Crystal	Symmetry	Method	Result	measured
GdZrAu₂Ga₂	P6̄m2, #187	r2SCAN	unscreened plasma frequency 3.84 eV; v_F,rms 5.17 ×10⁵ m/s; bulk resistivity × electron mean free path 18.8 ×10⁻¹⁶ Ω m²; lowest plasma frequency ω_p 3.64 eV; maximum plasma frequency 4.20 eV; resistivity scaling figure of merit ρλ for the best axis 13.7 ×10⁻¹⁶ Ω m²	-
ScCoAl4	Cmcm	r2SCAN	unscreened plasma frequency 4.23 eV; v_F,rms 5.49 ×10⁵ m/s; bulk resistivity × electron mean free path 15.9 ×10⁻¹⁶ Ω m²; lowest plasma frequency ω_p 2.69 eV; maximum plasma frequency 5.15 eV; resistivity scaling figure of merit ρλ for the best axis 10.5 ×10⁻¹⁶ Ω m²	-
MgTiAl2	P4/mmm	r2SCAN	unscreened plasma frequency 3.03 eV; v_F,rms 4.80 ×10⁵ m/s; bulk resistivity × electron mean free path 27.8 ×10⁻¹⁶ Ω m²; lowest plasma frequency ω_p 2.66 eV; maximum plasma frequency 3.65 eV; resistivity scaling figure of merit ρλ for the best axis 19.5 ×10⁻¹⁶ Ω m²	-
SrPt2Al3	C2/m	r2SCAN	unscreened plasma frequency 3.84 eV; v_F,rms 5.23 ×10⁵ m/s; bulk resistivity × electron mean free path 18.8 ×10⁻¹⁶ Ω m²; lowest plasma frequency ω_p 2.82 eV; maximum plasma frequency 4.94 eV; resistivity scaling figure of merit ρλ for the best axis 12.1 ×10⁻¹⁶ Ω m²	-
Hf₂Ni₉Ga	P4/mmm, #123	r2SCAN	unscreened plasma frequency 2.28 eV; v_F,rms 2.43 ×10⁵ m/s; bulk resistivity × electron mean free path 32.9 ×10⁻¹⁶ Ω m²; lowest plasma frequency ω_p 2.04 eV; maximum plasma frequency 2.40 eV; resistivity scaling figure of merit ρλ for the best axis 29.2 ×10⁻¹⁶ Ω m²	-
Ti9In2Ga	P4/mmm	r2SCAN	unscreened plasma frequency 2.86 eV; v_F,rms 3.02 ×10⁵ m/s; bulk resistivity × electron mean free path 19.5 ×10⁻¹⁶ Ω m²; lowest plasma frequency ω_p 2.61 eV; maximum plasma frequency 2.98 eV; resistivity scaling figure of merit ρλ for the best axis 17.8 ×10⁻¹⁶ Ω m²	-
Ca₂Pd₃	Immm, #71	r2SCAN	unscreened plasma frequency 3.71 eV; v_F,rms 6.01 ×10⁵ m/s; bulk resistivity × electron mean free path 22.8 ×10⁻¹⁶ Ω m²; lowest plasma frequency ω_p 3.09 eV; maximum plasma frequency 4.09 eV; resistivity scaling figure of merit ρλ for the best axis 19.1 ×10⁻¹⁶ Ω m²	-
Y8Pd2Zn	C2/m	r2SCAN	unscreened plasma frequency 2.22 eV; v_F,rms 2.27 ×10⁵ m/s; bulk resistivity × electron mean free path 24.1 ×10⁻¹⁶ Ω m²; lowest plasma frequency ω_p 1.89 eV; maximum plasma frequency 2.47 eV; resistivity scaling figure of merit ρλ for the best axis 20.0 ×10⁻¹⁶ Ω m²	-
Ba₂GaZrSe₅	Cmc2₁, #36	r2SCAN+rVV10	unscreened plasma frequency 1.95 eV; v_F,rms 4.28 ×10⁵ m/s; bulk resistivity × electron mean free path 56.3 ×10⁻¹⁶ Ω m²; lowest plasma frequency ω_p 0.35 eV; maximum plasma frequency 3.25 eV; resistivity scaling figure of merit ρλ for the best axis 20.5 ×10⁻¹⁶ Ω m²	-
Mg₄ZnSn	R3̄m, #166	r2SCAN	unscreened plasma frequency 5.23 eV; v_F,rms 8.18 ×10⁵ m/s; bulk resistivity × electron mean free path 15.7 ×10⁻¹⁶ Ω m²; lowest plasma frequency ω_p 5.19 eV; maximum plasma frequency 5.25 eV; resistivity scaling figure of merit ρλ for the best axis 15.3 ×10⁻¹⁶ Ω m²	-
RhPt₂Cu	R3̄m, #166	r2SCAN	unscreened plasma frequency 6.69 eV; v_F,rms 4.79 ×10⁵ m/s; bulk resistivity × electron mean free path 5.93 ×10⁻¹⁶ Ω m²; lowest plasma frequency ω_p 4.98 eV; maximum plasma frequency 7.40 eV; resistivity scaling figure of merit ρλ for the best axis 4.91 ×10⁻¹⁶ Ω m²	-
PrFeSi₂	Cmcm, #63	r2SCAN	unscreened plasma frequency 1.90 eV; v_F,rms 2.58 ×10⁵ m/s; bulk resistivity × electron mean free path 38.9 ×10⁻¹⁶ Ω m²; lowest plasma frequency ω_p 1.83 eV; maximum plasma frequency 1.97 eV; resistivity scaling figure of merit ρλ for the best axis 36.5 ×10⁻¹⁶ Ω m²	-
HfPdPt	P3̄m1, #164	r2SCAN	unscreened plasma frequency 5.45 eV; v_F,rms 6.26 ×10⁵ m/s; bulk resistivity × electron mean free path 11.0 ×10⁻¹⁶ Ω m²; lowest plasma frequency ω_p 5.41 eV; maximum plasma frequency 5.53 eV; resistivity scaling figure of merit ρλ for the best axis 11.0 ×10⁻¹⁶ Ω m²	-
Ba₆IrAg₂Au	P2₁/c, #14	r2SCAN	unscreened plasma frequency 1.50 eV; v_F,rms 2.51 ×10⁵ m/s; bulk resistivity × electron mean free path 58.6 ×10⁻¹⁶ Ω m²; lowest plasma frequency ω_p 1.35 eV; maximum plasma frequency 1.65 eV; resistivity scaling figure of merit ρλ for the best axis 49.0 ×10⁻¹⁶ Ω m²	-
LaMgZr2	P4mm	r2SCAN	unscreened plasma frequency 3.16 eV; v_F,rms 2.91 ×10⁵ m/s; bulk resistivity × electron mean free path 16.2 ×10⁻¹⁶ Ω m²; lowest plasma frequency ω_p 2.47 eV; maximum plasma frequency 3.46 eV; resistivity scaling figure of merit ρλ for the best axis 13.4 ×10⁻¹⁶ Ω m²	-
Ba₃Al₂SnSi	Imm2, #44	r2SCAN	unscreened plasma frequency 2.02 eV; v_F,rms 3.79 ×10⁵ m/s; bulk resistivity × electron mean free path 47.7 ×10⁻¹⁶ Ω m²; lowest plasma frequency ω_p 0.61 eV; maximum plasma frequency 2.81 eV; resistivity scaling figure of merit ρλ for the best axis 25.8 ×10⁻¹⁶ Ω m²	-
face-centered cubic potassium	-	r2SCAN	unscreened plasma frequency 4.25 eV; v_F,rms 8.47 ×10⁵ m/s; bulk resistivity × electron mean free path 23.0 ×10⁻¹⁶ Ω m²	K (Im-3m): plasma energy 3.84 eV (300 K, extrapolated from infrared, Drude fit from infrared)
TiPdAg2	P4mm	r2SCAN	unscreened plasma frequency 3.95 eV; v_F,rms 4.04 ×10⁵ m/s; bulk resistivity × electron mean free path 14.2 ×10⁻¹⁶ Ω m²; lowest plasma frequency ω_p 3.92 eV; maximum plasma frequency 4.01 eV; resistivity scaling figure of merit ρλ for the best axis 13.3 ×10⁻¹⁶ Ω m²	-
Ca₁₂Bi₄N₃S	Im3̄m, #229	r2SCAN+rVV10	unscreened plasma frequency 2.13 eV; v_F,rms 5.26 ×10⁵ m/s; bulk resistivity × electron mean free path 57.8 ×10⁻¹⁶ Ω m²	-
Ca₃Ni₇Pt₂	R3̄m, #166	r2SCAN	unscreened plasma frequency 3.16 eV; v_F,rms 3.10 ×10⁵ m/s; bulk resistivity × electron mean free path 17.3 ×10⁻¹⁶ Ω m²; lowest plasma frequency ω_p 2.94 eV; maximum plasma frequency 3.26 eV; resistivity scaling figure of merit ρλ for the best axis 16.0 ×10⁻¹⁶ Ω m²	-
CuAu6Al3	P21/m	r2SCAN	unscreened plasma frequency 5.57 eV; v_F,rms 9.03 ×10⁵ m/s; bulk resistivity × electron mean free path 15.1 ×10⁻¹⁶ Ω m²; lowest plasma frequency ω_p 4.80 eV; maximum plasma frequency 6.42 eV; resistivity scaling figure of merit ρλ for the best axis 11.4 ×10⁻¹⁶ Ω m²	-
NiPt₆Ge	Fmmm, #69	r2SCAN	unscreened plasma frequency 4.87 eV; v_F,rms 4.22 ×10⁵ m/s; bulk resistivity × electron mean free path 9.96 ×10⁻¹⁶ Ω m²; lowest plasma frequency ω_p 4.13 eV; maximum plasma frequency 5.89 eV; resistivity scaling figure of merit ρλ for the best axis 7.10 ×10⁻¹⁶ Ω m²	-
FeRhGe₂	Pmc2₁, #26	r2SCAN	unscreened plasma frequency 2.82 eV; v_F,rms 3.23 ×10⁵ m/s; bulk resistivity × electron mean free path 22.1 ×10⁻¹⁶ Ω m²; lowest plasma frequency ω_p 1.67 eV; maximum plasma frequency 3.39 eV; resistivity scaling figure of merit ρλ for the best axis 16.5 ×10⁻¹⁶ Ω m²	-
Nb₂Fe₃Ru	R3̄m, #166	r2SCAN	unscreened plasma frequency 2.23 eV; v_F,rms 1.82 ×10⁵ m/s; bulk resistivity × electron mean free path 21.1 ×10⁻¹⁶ Ω m²; lowest plasma frequency ω_p 2.06 eV; maximum plasma frequency 2.31 eV; resistivity scaling figure of merit ρλ for the best axis 19.4 ×10⁻¹⁶ Ω m²	-